compound & symmetry & case & theory & remark & result \\
\hline
Ir2 Mg3 Rh1 Sn3 & P$\bar{6}$2m & Rh$_{\mathrm{Ir}}^{0}$, simulation box of 27 atoms & optB88-vdW & - & D(E) averaged from about 0.4 eV below to about 0.4 eV above E$_F$ 0.443 states/eV per atom \\
Mn4Fe2Pd2Co3Ni & I4mm & - & DFT-r2SCAN & - & ΔH$_f$ -0.26 eV per atom \\
Br1 H1 I1 Y1 & P$\bar{3}$m1 & sheet, 1-layer & HISS+SOC & - & computed direct band gap 4.478 eV; reciprocal of the direction-averaged inverse hole effective mass 0.973 m0 \\
CdSn3Se4 & P4/mmm & (110) surface, 11.8 Å film & DFT-HSE06 & - & computed band gap 0.67 eV \\
Cu2 Mg1 Pt1 Sc4(10$\bar{1}$0) & R$\bar{3}$m & 6.7 Å thick film & DFT-r2SCAN & - & mean nearest-neighbour (NN) spacing 2.701 Å; distance between the top and bottom atomic planes of the slab 6.083 Å; closest atom–atom distance 2.545 Å \\
Zn2GeTe4 & I-42m & (101) surface, 21.3 Å film & DFT-r2SCAN & - & ionisation energy 5.39 eV \\
Ag4Si2SeSTe4 & Cm & - & mBEEF & doubtful: it includes the strain energy of another functional's geometry & ΔH$_f$ -0.18 eV per atom \\
Co7 Pt1 & Immm & - & DFT-r2SCAN & - & D(E) averaged from about 0.4 eV below to about 0.4 eV above E$_F$ 0.849 states/eV per atom; electron spin polarization in an energy window around E$_F$ -70.61 %; largest atomic spin magnetic moment 2.014 μB \\
Ba2BO3Br & P-3m1 & Ga substituting for B, 1 in 6 & DFT-HSE06 & - & computed largest eigenvalue gap in the neighborhood of the Fermi level 4.748 eV; computed electronic gap between occupied and empty levels 4.748 eV \\
Ca2 Cu4 Mg1(101) & I4/mcm & 12.0 Å thick film & PET-OMAD-S (machine-learned potential) & - & surface energy γ 0.91 J/m² \\
Sb2 Sr2 Te1(101) & I4/mmm & 16.6 Å thick film & r2SCAN+SOC & - & ionisation energy 2.62 eV \\
Fe2 Pd8 Pt1 & C2/m & - & DFT-PBEsol & - & magnetic moment 0.83 Bohr magnetons per atom \\
FeNi2GeO6 & R3 & Si substituting for Ge, 1 in 4 & r2SCAN+rVV10 & - & electron spin polarization in an energy window around E$_F$ 97.19 %; net μ$_{spin}$ per cell 32 μB; largest atomic spin magnetic moment 3.977 μB \\
Ge1 I2 La2 & P$\bar{3}$m1 & sheet, 1-layer & rVV10 & - & CBM depth below vacuum 4.56 eV \\
rhombohedral perovskite LaCuO$_3$ & - & Sc$_{\mathrm{La}}$, on 1 of 8 sublattice sites & r2SCAN+SOC & doubtful: it includes the strain energy of another functional's geometry & substitution energy 1.56 eV \\
CoPt3 & Pmmm & (110) surface, 6.6 Å film & vdW-DF & doubtful: it includes the strain energy of another functional's geometry & surface energy γ 1.56 J/m² \\
HfZr3Se6Te2 & P3m1 & - & HSE06+D3(BJ) & - & D(E) averaged from about 0.4 eV below to about 0.4 eV above E$_F$ 0.131 states/eV per atom \\
Mn4 Nb5 W1(110) & P4/mmm & 6.5 Å thick film & DFT-r2SCAN & - & D(E) averaged from about 0.2 eV below to about 0.2 eV above E$_F$ 0.677 states/eV per atom; electron spin polarization in an energy window around E$_F$ -23.45 %; largest atomic spin magnetic moment 3.299 μB \\
post-perovskite MgGeO$_3$ & - & P$_{\mathrm{Mg}}$, on 1 of 6 sublattice sites & DFT-r2SCAN & - & substitution energy 5.68 eV \\
CuInSnTe2Se2 & P1 & - & DFT-HSE06 & - & calculated density 5.571 g/cm^3; mean nearest-neighbour (NN) spacing 2.554 Å; lattice parameter a 5.888 Å; b 5.972 Å; c-axis length 7.220 Å; average bond length from Te to its 3 closest atoms 2.734 Å \\
Ag1 La2 P4 Pd3 & C222 & - & DFT-r2SCAN & - & lattice parameter a 6.170 Å; b 6.183 Å; c-axis length 9.688 Å \\
Co1 Ga3 Ge2 Sc3 & P31m & - & DFT-PBEsol & - & D(E) averaged from about 0.4 eV below to about 0.4 eV above E$_F$ 0.361 states/eV per atom \\
Ir1 Ni1 O6 Ra2 & Fm$\bar{3}$m & - & DFT-HSE06 & - & computed largest eigenvalue gap in the neighborhood of the Fermi level 1.458 eV; computed electronic gap between occupied and empty levels 1.458 eV; largest atomic spin magnetic moment 1.797 μB \\
InAl3N4 & Pm & O substituting for N (site 2 of 8), 1 in 16 & HSE12 & - & computed largest eigenvalue gap in the neighborhood of the Fermi level 1.915 eV; computed electronic gap between occupied and empty levels 0.802 eV; net μ$_{spin}$ per cell 1 μB; largest atomic spin magnetic moment 0.112 μB \\
Br1 Nd1 S1(010) & P2$_1$/c & 7.0 Å thick film & DFT-PBEsol & - & CBM depth below vacuum 3.38 eV \\
Hg1 Mg1 S2(010) & Pmc2$_1$ & 21.0 Å thick film & HSEsol & - & CBM depth below vacuum 4.63 eV \\
VMn2Al5 & I4/mmm & (100) surface, 9.5 Å film & SevenNet-0 (machine-learned potential) & - & surface energy γ 1.39 J/m² \\
Pd1 Pt3 S8 & R$\bar{3}$m & sheet, 2-layer stack & HSE06+D3 & - & computed direct band gap 1.823 eV \\
Cu2 Rh1 Se4(001) & P2/m & 17.1 Å thick film & r2SCAN+D3(BJ)-ATM & - & D(E) averaged from about 0.2 eV below to about 0.2 eV above E$_F$ 0.377 states/eV per atom \\
Ta2 Te3 & - & V$_{\mathrm{Ta}}^{0}$ (11-fold site) in a sheet, simulation box of 30 atoms & DFT-r2SCAN & doubtful & work function Φ 4.68 eV \\
MgYAl4 & Immm & - & DFT-PBEsol & - & Debye temperature from elastic constants 489.7 K \\
Al2 Ga3 P3 Sb2 & Cm & As$_{\mathrm{P}}$ (site 2 of 2), on 1 of 9 sublattice sites & r2SCAN+SOC & doubtful: it includes the strain energy of another functional's geometry & substitution energy 0.10 eV \\